Computed values

With rev-vdW-DF2, we obtain for PbGe3S2Se2 (Imm2) a formation energy per atom of -0.3 eV/atom.
Calculations on Ti3CN2 (P-3m1) with PW91 (remark: doubtful: it includes the strain energy of another functional's geometry) yield a formation energy per atom of -1.7 eV/atom.
With WC, we obtain for AgPO3 (R3m) a formation energy per atom of -1.2 eV/atom.
With PBE, we obtain for TiFe3O6 (R3) a formation energy per atom of -1.8 eV/atom.
Calculations on Pt3RhAl4 (R3) with TPSS yield a formation energy per atom of -1.0 eV/atom.
With SevenNet-l3i5 (machine-learned potential), we obtain for MnFe2Pd4Ni5 (Pmm2) a formation energy per atom of -0.1 eV/atom.
Calculations on ZnPbS2 (Pmmn) with vdW-DF-cx (remark: doubtful: it includes the strain energy of another functional's geometry) yield a formation energy per atom of -0.6 eV/atom.
Calculations on ZnIrAs2 (R3m) with MACE-MPA-0 (machine-learned potential) yield a formation energy per atom of 0.0 eV/atom.
With PBE+U, we obtain for Gd4B2C3 (Pbam) a formation energy per atom of -0.2 eV/atom.
With SevenNet-l3i5 (machine-learned potential), we obtain for Sc2Ga2SbN5 (I-4m2) a formation energy per atom of -0.7 eV/atom.
Calculations on PdAg3Cu2Sn2 (Pm) with PET-OMat-S (machine-learned potential) yield a formation energy per atom of -0.1 eV/atom.
Calculations on BaSrDyNbO6 (F-43m) with SevenNet-0 (machine-learned potential) yield a formation energy per atom of -3.1 eV/atom.
Calculations on HfZr3Se8 (P-4m2) with PBE yield a formation energy per atom of -1.1 eV/atom.
With PBEsol, we obtain for SnWS5 (I4mm) a formation energy per atom of -0.1 eV/atom.
Calculations on SnCSe4 (C2/m) with PBEsol yield a formation energy per atom of 0.3 eV/atom.
Calculations on In5NP3As (Cm) with PET-OMat-S (machine-learned potential) yield a formation energy per atom of -0.1 eV/atom.
Calculations on Cs2YAsSe (P-6m2) with LDA yield a formation energy per atom of -0.7 eV/atom.
With LDA, we obtain for ZrSSe (P3m1) (remark: doubtful: it includes the strain energy of another functional's geometry) a formation energy per atom of -1.5 eV/atom.
Calculations on Cs3NiF5 (P4/mbm) with PBE yield a formation energy per atom of -2.4 eV/atom.
With rVV10, we obtain for PbSnO2 (Cmc21) a formation energy per atom of -1.3 eV/atom.
With PBE, we obtain for Sc2AlN3 (C2/m) a formation energy per atom of -1.6 eV/atom.
Calculations on HfZrO4 (I41/a) with RPBE yield a formation energy per atom of -3.4 eV/atom.
Calculations on Pb3HfTi2O9 (Cmmm) with PBEsol yield a formation energy per atom of -2.4 eV/atom.
With PET-MAD-S 1.6 (machine-learned potential), we obtain for AlB3N4 (Imm2) (remark: doubtful: it includes the strain energy of another functional's geometry) a formation energy per atom of -1.0 eV/atom.
Calculations on LaScB2S6 (R-3) with r²SCAN yield a formation energy per atom of -1.4 eV/atom.
Calculations on SnSi5Ge6 (C2) with PBEsol yield a formation energy per atom of 0.0 eV/atom.
Calculations on HfNbTiN3 (P3m1) with PET-OMat-S (machine-learned potential) yield a formation energy per atom of -1.5 eV/atom.
With PBE, we obtain for Li2V4O11 (C2/m) a formation energy per atom of -2.3 eV/atom.
Calculations on Co2Sb2O7 (Fd-3m) with PBE+U yield a formation energy per atom of -1.6 eV/atom.
Calculations on WCoSi (P3112) with PBEsol yield a formation energy per atom of -0.1 eV/atom.
Calculations on WMoN (I-4m2) with PBEsol yield a formation energy per atom of -0.3 eV/atom.
With r²SCAN, we obtain for CsAgH4SO5 (Cm) (remark: doubtful: it includes the strain energy of another functional's geometry) a formation energy per atom of -1.2 eV/atom.